compound, symmetry, method, lead of the best antiparallel order over parallel spins by the RPA [meV per magnetic atom]
Fe2O2(OH)2·H2O, "P2_1, monoclinic", derived from the RPA on the spins' coupling (on r2SCAN+U's orbitals), 155
MnSe, P4/nmm, derived from the RPA on the spins' coupling (on r2SCAN+U's orbitals), 298
Ga2Mo4O9, "P-3c1, trigonal", derived from the RPA on the spins' coupling (on r2SCAN+U's orbitals), 475
SrLaFeTcO6, P4/mmm, derived from the RPA on the spins' coupling (on r2SCAN+U's orbitals), 292
AlCr7O12, "R3, rhombohedral", derived from the RPA on the spins' coupling (on r2SCAN+U's orbitals), 49
KCuNiF6, P4/nmm, derived from the RPA on the spins' coupling (on r2SCAN+U's orbitals), 225
Sr3Co2O5Br2, "C2, monoclinic", derived from the RPA on the spins' coupling (on r2SCAN+U's orbitals), 156
FeCrF7, "I4/m, tetragonal", derived from the RPA on the spins' coupling (on r2SCAN+U's orbitals), 47
Fe2OF4, "P2_1/c, monoclinic", derived from the RPA on the spins' coupling (on r2SCAN+U's orbitals), 140
Fe2ScF9, "P-3m1, trigonal", derived from the RPA on the spins' coupling (on r2SCAN+U's orbitals), 54